Calculated properties

HSE06 on r2SCAN geometries run on amorphous ternary oxide containing indium and gallium in a mole ratio of 1 to 5, Ga atom (bonded to 4 O; 3.14 Å from the defect) at an O vacancy (charge +2; the missing O was bonded to 3 Ga; nearest metals Ga at 2.1 Å, Ga at 2.5 Å, Ga at 2.8 Å, Ga at 3.1 Å and Ga at 3.2 Å) (remark: such values missed their lab check; a learned potential made the glass) finished: quadrupole coupling C_Q of ⁷¹Ga = -25.9 MHz